## Hf2V2O7 (C2/m, monoclinic)
LDA results
remark: doubtful: it includes the strain energy of another functional's geometry
formation energy: -3.04 eV per atom

## CoVGe (P-43m, cubic)
LAK results
remark: doubtful: it includes the strain energy of another functional's geometry
formation energy: 0.09 eV per atom